Calculated properties

Q: What does GAM give for MgZn3Ge2O8 (R-3m) (remark: doubtful: it includes the strain energy of another functional's geometry)?
A: The alloy formation enthalpy from the Fd-3m parent compounds Mg2GeO4 and Zn2GeO4 is -1.654 meV per atom.

Task: estimate the vdW-DF-C09 result for Mg3ZnGe2O8 (R-3m).
Answer: alloy formation enthalpy from the Fd-3m parent compounds Mg2GeO4 and Zn2GeO4 -4.282 meV per atom